First-principles data

Formula, Space group, Method, Result
K3 Si1 Te3, C2/m, r2SCAN+rVV10 shifted to the HSE06 gap, direct absorption edge (α = 1 μm⁻¹) 2.92 eV; computed onset–gap separation (E_onset − E_gap) 0.29 eV; direct absorption edge (α = 10 μm⁻¹) 3.22 eV; α at 589 nm (direct transitions only) 0.00 per μm; limiting efficiency of a 0.5-micrometre-thick solar cell based on the direct absorption spectrum 4.9 %
Cr1 Li1 S4 U1, Imma, DFT-r2SCAN, absolute value of the spin moment μS at the Cr site (SOC included) 2.84 μ_B; absolute value of the spin moment μS at the U site (SOC included) 1.81 μ_B; total spin moment M_spin with spin–orbit coupling (SOC) 4.91 μB per formula unit
H1 K1 O3 Te1, P-1, r2SCAN shifted to the HSE06 gap, "n(589 nm) at 38° from the b axis 1.70; n(589 nm) at 53° from the b axis 1.80; n (λ = 589 nm, E at 37° to c) 1.83"
Sc5Al2Sb, I4/mcm, DFT-r2SCAN, C11 150 GPa; C12 20.5 GPa; C13 56.2 GPa; C33 91.5 GPa; C44 61.7 GPa; C66 46.1 GPa